Simulation summary

Formula & Space group & Functional & Theoretical excess of the least direct gap over the band gap by DD-RSH-CAM [eV] \\
\hline
monoclinic Cu2ZnIn2S5 & Cm, monoclinic & DD-RSH-CAM with spin-orbit coupling & 0.00 \\